Simulation summary

SnSSe monolayer (S-Sn-Se from the bottom) on HfSe<sub>2</sub>, the upper layer displaced by 5/12 of the long diagonal of the cell relative to AbC CbA stacking, commensurate cell strained to a common lattice, A/B/C lettering from the lowest plane up, upper case for anions, AbC AcB at a shift of 1/3
functional: r²SCAN+rVV10
remark: not checked against measurements
stacking energy with respect to AbC AcB: 10.21 meV per unit cell
spacing of the atomic planes bounding the van der Waals gap: 3.150 Å
electrostatic potential difference (vacuum above minus vacuum below): 298.8 mV

bilayer of HfSSe (S-Hf-Se from the bottom) on HfSe<sub>2</sub> in AbC BaC stacking, site letters run upward, cations lowercase and anions uppercase, layers constrained to equal in-plane lattice constants
functional: LDA
remark: not checked against measurements
stacking energy with respect to AbC AcB: -1.61 meV per unit cell
spacing of the atomic planes bounding the van der Waals gap: 2.947 Å
electrostatic potential difference (vacuum above minus vacuum below): -114.6 mV
interlayer shear frequency ω<sub>S</sub> in the rigid-layer model: 11.6 1/cm
layer-breathing phonon frequency with the layers treated as rigid: 29.6 1/cm

bilayer of ZrSSe (S-Zr-Se from the bottom) in AbC CbA stacking, stacking order: bottom → top, anions: uppercase
functional: HSE06-D3(BJ) on r²SCAN+rVV10 geometries
remark: not checked against measurements; sensitive to the layer spacing, which this method didn't relax
stacking energy with respect to AbC AcB: 105.58 meV per unit cell

SnSSe monolayer (Se-Sn-S from the bottom) on ZrSe<sub>2</sub>, the upper layer displaced by 7/12 of the long diagonal of the cell relative to AbC CbA stacking, commensurate cell strained to a common lattice, A/B/C lettering from the lowest plane up, upper case for anions, AbC AcB at a shift of 1/3
functional: r²SCAN+rVV10
remark: not checked against measurements
stacking energy with respect to AbC AcB: 20.18 meV per unit cell
spacing of the atomic planes bounding the van der Waals gap: 3.255 Å
electrostatic potential difference (vacuum above minus vacuum below): -309.5 mV